Calculated properties

Crystal  Space group  Theory  Result  measured
Pd$_{7}$Al  Fm$\bar{3}$m  DFT-r2SCAN  density ρ 10.91 g cm⁻³; energy above the lowest-energy combination of other phases 34 meV atom⁻¹; atomization energy per atom 4.35 eV/atom; DOS at the Fermi level 1.30 per eV per atom  -
Be$_{2}$AlSbTe$_{2}$  Pmmm  r²SCAN+rVV10  density ρ 3.77 g cm⁻³; energy above the lowest-energy combination of other phases 299 meV atom⁻¹; atomization energy per atom 3.31 eV/atom  -
Zn2SiS4  I-42m  DFT-r2SCAN  density ρ 3.29 g cm⁻³; energy above the lowest-energy combination of other phases 5 meV atom⁻¹; atomization energy per atom 3.66 eV/atom  -
ZnAl$_{2}$SiN$_{4}$  I$\bar{4}$2m  DFT-r2SCAN  density ρ 4.09 g cm⁻³; energy above the lowest-energy combination of other phases 14 meV atom⁻¹; atomization energy per atom 5.35 eV/atom  -
Rh$_{2}$TaIn  I4/mmm  DFT-r2SCAN  density ρ 13.05 g cm⁻³; energy above the lowest-energy combination of other phases -5 meV atom⁻¹; atomization energy per atom 5.85 eV/atom; DOS at the Fermi level 0.42 per eV per atom  -
SrCdB$_{8}$O$_{14}$  Pm  DFT-r2SCAN  density ρ 4.29 g cm⁻³; energy above the lowest-energy combination of other phases 22 meV atom⁻¹; atomization energy per atom 6.44 eV/atom  -
GaNaTe2  No. 122  DFT-r2SCAN  density ρ 4.26 g cm⁻³; energy above the lowest-energy combination of other phases 5 meV atom⁻¹; atomization energy per atom 2.83 eV/atom  -
Cs3Ge9Si14  Pm-3  DFT-r2SCAN  density ρ 4.07 g cm⁻³; atomization energy per atom 3.96 eV/atom; DOS at the Fermi level 0.332 per eV per atom  -
IrPd$_{6}$Pt$_{18}$Cu$_{7}$  R32  DFT-r2SCAN  density ρ 17.18 g cm⁻³; energy above the lowest-energy combination of other phases 35 meV atom⁻¹; atomization energy per atom 5.12 eV/atom; DOS at the Fermi level 1.14 per eV per atom  -
ScHf$_{4}$Ti$_{4}$N$_{11}$  P$\bar{1}$  DFT-r2SCAN  density ρ 8.01 g cm⁻³; energy above the lowest-energy combination of other phases 106 meV atom⁻¹; atomization energy per atom 6.83 eV/atom; DOS at the Fermi level 0.20 per eV per atom  -
Pt$_{4}$Ge$_{8}$P  P4mm  DFT-r2SCAN  density ρ 9.37 g cm⁻³; atomization energy per atom 4.51 eV/atom; DOS at the Fermi level 0.496 per eV per atom  -
Bi2SeS3  Cmc21  vdW-DF-cx  density ρ 6.60 g cm⁻³  -
ZrTiFeNiSb$_{2}$  I2$_{1}$2$_{1}$2$_{1}$  r²SCAN+rVV10  density ρ 7.74 g cm⁻³; energy above the lowest-energy combination of other phases 16 meV atom⁻¹; atomization energy per atom 5.01 eV/atom  -
UO$_{2}$(SO$_{4}$)  C2/m  r²SCAN+rVV10  density ρ 5.35 g cm⁻³; energy above the lowest-energy combination of other phases 21 meV atom⁻¹; atomization energy per atom 5.63 eV/atom  UO2(SO4) (phase not stated): density = 5.24 g/cm³
LaYSiPoO$_{4}$  Pbcm  DFT-r2SCAN  density ρ 6.75 g cm⁻³; energy above the lowest-energy combination of other phases 63 meV atom⁻¹; atomization energy per atom 6.37 eV/atom  -
CuSi$_{2}$P$_{3}$  Cc  DFT-r2SCAN  density ρ 3.30 g cm⁻³; atomization energy per atom 4.17 eV/atom  -
Tl$_{6}$Ti$_{2}$O$_{7}$  R$\bar{3}$  r²SCAN+rVV10  density ρ 8.66 g cm⁻³; energy above the lowest-energy combination of other phases 39 meV atom⁻¹; atomization energy per atom 4.70 eV/atom  -
BaCuH  P6$_{3}$/mmc  DFT-r2SCAN  density ρ 4.97 g cm⁻³; energy above the lowest-energy combination of other phases 104 meV atom⁻¹; atomization energy per atom 2.99 eV/atom; DOS at the Fermi level 0.63 per eV per atom  -
Ge$_{2}$Si$_{5}$H$_{2}$  Cm  r²SCAN+D4  density ρ 2.51 g cm⁻³; energy above the lowest-energy combination of other phases 37 meV atom⁻¹  -
Co8O9  P3m1  r²SCAN+U  density ρ 5.29 g cm⁻³  -
Be  P63/mmc  r²SCAN+rVV10  density ρ 1.90 g cm⁻³; energy above the lowest-energy combination of other phases 33 meV atom⁻¹; atomization energy per atom 3.85 eV/atom; DOS at the Fermi level 0.06 per eV per atom  Be (hcp, P63/mmc): density = 1.8 g/cm³ (293 K), cohesive energy = 3.32 eV per atom
Mn3Fe3Ga2  Pmmm  DFT-r2SCAN  density ρ 7.50 g cm⁻³; energy above the lowest-energy combination of other phases 35 meV atom⁻¹; atomization energy per atom 3.78 eV/atom; DOS at the Fermi level 0.40 per eV per atom  -
Tl$_{2}$HfO$_{3}$  Pnma  DFT-r2SCAN  density ρ 9.85 g cm⁻³; energy above the lowest-energy combination of other phases 46 meV atom⁻¹; atomization energy per atom 5.36 eV/atom  -
Al$_{2}$Mo$_{2}$O$_{8}$(AsO$_{4}$)  C2/c  r²SCAN+U  density ρ 3.23 g cm⁻³; energy above the lowest-energy combination of other phases 92 meV atom⁻¹  -